Computed values

Task: estimate the r2SCAN+rVV10 result for an isolated HfO2(010) slab of 6 cation layers cleaved from the bulk polar orthorhombic Pmn21 phase (indexed on a 3.4 × 5.1 × 3.8 Å cell, with 2 H2O taken up on each face per 26 Å² cell) (remark: not checked against measurements; sensitive to the arrangement of H; the k-mesh can miss a band edge).
Answer: ionisation energy (mean of both faces) 6.49 eV, depth of the conduction band minimum below the vacuum level, averaged over both faces 1.67 eV and theoretical band gap (counting any surface states) 4.82 eV